Computed values

1. aluminum nitride AlN (space group P6₃/mmc, no. 194): PBE shear modulus (Hill average) 176.1 GPa, Young's modulus (Hill average) 424.6 GPa, energy relative to the zinc blende structure 309.4 meV/atom, Poisson's ratio (Hill average) 0.206, longitudinal speed of sound in a polycrystal 10.97 km/s [observed: AlN (P63mc): shear modulus 130 GPa, Poisson's ratio 0.25 (ceramic, hot-pressed), longitudinal speed of sound 10500 m/s (ceramic); AlN (hexagonal, P63mc): Young's modulus 350 GPa (ceramic, approximate)]
2. AgNiCuAl intermetallic (space group P4mm, no. 99): PBE (remark: doubtful) mean Fermi velocity 6.583 10⁵ m/s
3. indium aluminum nitride InAl₂N₃ (space group Cmc2₁, no. 36): PBE hole mass (harmonic mean over directions) 0.617 m_e
4. SrCaGaNbO₆ (space group I4̄, no. 82): PBEsol (remark: doubtful) hole mass (harmonic mean over directions) 2.020 m_e
5. CoCu3 (space group Cmmm): LAK density of states within about 0.2 eV of the Fermi level 0.449 states/eV per atom, mean Fermi velocity 5.799 10⁵ m/s, spin polarisation near the Fermi level -36.75 %, largest spin moment on one atom 2.010 μB
6. HfCo2 (space group Fd-3m), at 9 GPa: LDA lattice constant a 6.619 Å, density 13.58 g/cm³, mean distance to the nearest neighbour 2.475 Å, shortest distance from Hf to its first shell of neighbours 2.744 Å, longest distance from Hf to its first shell of neighbours 2.866 Å, change in volume -3.464 % [observed: HfCo2 (C15, Fd-3m) at ambient pressure: a = 6.896 Å (298 K)]
7. rubidium lead iodide RbPb₂I₅ (space group I4/mcm, no. 140), under 6 GPa pressure: PBEsol change in volume -18.16 %
8. Cu₆Ir₃Pt intermetallic (space group P6̄m2, no. 187), +1.2% biaxial strain parallel to (0001): PBEsol (remark: doubtful) energy relative to the unstrained cell 5.183 meV/atom